RbMgMnCl6 (space group C2)
functional: DFT (PBEsol)
bulk modulus K: 18 GPa

ScPd2Ni (space group P4/mmm)
functional: DFT (PBEsol)
bulk modulus K: 166 GPa